compound	case	functional	r(Si–H) for the newly formed bond, product [Å]
Si(111), with one H on each top Si atom	etch step (*Si)GeH3 → *SiH + GeH2(g) (GeH2 leaving), 1.15 nm² cell	r2SCAN+rVV10	1.50